DFT results

bare InN(0001)-2×2 surface with In adatoms, reaction N2H4(g) → NH2* + NH2* (dissociative adsorption; NH2 goes to the In rest atom and NH2 to the In adatom) at an adatom and the nearest rest atom (bare In and bare In), slab model with a 1.30 nm² lateral cell
functional: HSE06-D3(BJ)//r2SCAN+rVV10
remark: not checked against measurements; its electronic state is in doubt
adsorption energy before reaction (negative if bound): -2.02 eV
reaction energy (from the separated reactants to the product): -3.61 eV

bare (111)B face of GaAs reconstructed with 2×2 periodicity, reaction Zn(C2H5)2(g) → ZnC2H5* + C2H5* (dissociative adsorption) at two atoms of one trimer (bare As and bare As), slab model with a 1.66 nm² lateral cell
functional: RPBE//r2SCAN+rVV10
remark: not checked against measurements
adsorption energy before reaction (negative if bound): 0.52 eV
reaction energy (from the separated reactants to the product): 0.04 eV

otherwise H-passivated Ge(001)-2×1 surface, reaction SiHCl3(g) → SiCl3* + H* (dissociative adsorption; SiCl3 goes to the Sn atom and H to the Ge atom) at the two atoms of one dimer (bare Ge and bare Sn), slab model with a 2.56 nm² lateral cell
functional: HSE06-D3(BJ)//r2SCAN+rVV10 with a ωB97M-V cluster correction
remark: not checked against measurements
adsorption energy before reaction (negative if bound): -0.60 eV
reaction energy (from the separated reactants to the product): -1.72 eV

otherwise H-passivated Si(110) surface, reaction Si2H6(g) → Si2H5* + H* (dissociative adsorption) at two top atoms that face each other across a trough (bare Si and bare Si), slab model with a 1.25 nm² lateral cell
functional: rev-vdW-DF2//r2SCAN+rVV10
remark: not checked against measurements
adsorption energy before reaction (negative if bound): -0.28 eV
reaction energy (from the separated reactants to the product): -2.45 eV